compound  symmetry  case  functional  remark  result
β-Ga2O3  -  beryllium–carbon complex (Be_{Ga}–C_{O}), charge +3, at a 6-fold site of Ga and a 4-fold site of O, C1 but nearly Cs symmetry, local vibrational mode: the 2nd highest of 3  RPBE at r2SCAN's lattice  its lab check passed, but had no case like this  vibrational frequency in the harmonic approximation 1228 cm-1
gaseous Ir(O2CH)3  -  name: tris(formato)iridium  ωB97M-V//ωB97X-D3(BJ)  -  energy change on structural relaxation of the cation after vertical ionization -0.19 eV
gaseous CoS  -  name: cobalt monosulfide  ωB97M-V//ωB97X-D3(BJ)  a ground state's spin is unsure  E(anion, optimized) − E(anion, neutral geometry) -0.06 eV
amorphous InGaZnO4 quenched at 270 K/ps  -  O atom (neighbours Zn at 1.92 Å (which has 3 O), Zn at 1.93 Å (4 O), Zn at 1.94 Å (5 O), Zn at 2.19 Å (5 O); 3.39 Å from the defect) at an O vacancy (charge +1; the missing O was bonded to 1 In, 1 Ga and 2 Zn; nearest metals Ga at 1.6 Å, Zn at 2.1 Å, In at 2.3 Å, Zn at 2.7 Å and Ga at 3.4 Å)  HSE06 on r2SCAN geometries  a learned potential made the glass; the structure isn't a minimum in HSE06; this form is never the stable one in HSE06  s-orbital spin population in the atom's PAW sphere 0.003 electrons; spin-up minus spin-down p occupancy of the atom's PAW sphere 0.045 electrons
gallium zinc oxide (amorphous, 1 Ga per 1 Zn)  -  O atom (bonded to 3 Ga; 3.67 Å from the defect) at an O vacancy holding two H (charge 0; as two H on metals; the missing O was bonded to 2 Ga and 1 Zn; nearest metals Ga at 1.8 Å, Zn at 1.9 Å, Ga at 2.2 Å, Zn at 3.2 Å and Ga at 3.2 Å)  r2SCAN meta-GGA  such values missed their lab check; a learned potential made the glass  oxygen-17 quadrupolar coupling C_Q 6.15 MHz; quadrupolar asymmetry 0.26
AlSb (aluminum antimonide)  F-43m, No. 216  extrinsic (extra-plane) stacking fault on (111)  HSE06 on r2SCAN geometries  -  electron potential-energy step across the fault, towards the cation face 0.008 eV
the gas-phase dissociative ionization e⁻ + In(acac) → In⁺ + acac + 2 e⁻  -  acac: acetylacetonato  CCSD(T)//ωB97X-D3(BJ)  not checked against measurements  thermochemical threshold at 0 K 9.64 eV
HN(CH3)2* → N(CH3)2* + H* on the Si-terminated tetragonal WSi2(112) surface  -  -  r2SCAN+rVV10//rev-vdW-DF2  not checked against measurements  reaction energy for separately adsorbed reactants and products -0.47 eV